Computed values

| Compound | Space group | observed | Functional | Calculated bandgap [eV] |
|---|---|---|---|---|
| A7 elemental phosphorus | R-3m, No. 166 | P (bulk phosphorene (black phosphorus)): band gap 0.3 eV (298 K, bulk) | r2SCAN+rVV10 | 0.00 |
| As4O5Cl2 | P21/c, No. 14 | - | an optimally tuned hybrid with spin-orbit coupling | 5.85 |
| corundum-type Ta2Mg4O9 | - | - | HSE06 | 5.98 |
| C3A (Ca3Al2O6) | R3, No. 146 | - | HSE06 | 5.17 |
| Ag2Cu3 | P4/nmm, No. 129 | - | r²SCAN | 0.00 |
| ZrHfC2 | P4/mmm, No. 123 | - | r2SCAN+rVV10 | 0.00 |
| Ir3Sc3Ge2B | P-62m, No. 189 | - | r²SCAN | 0.00 |
| SrKBP2O8 | Cc, No. 9 | - | r²SCAN | 6.11 |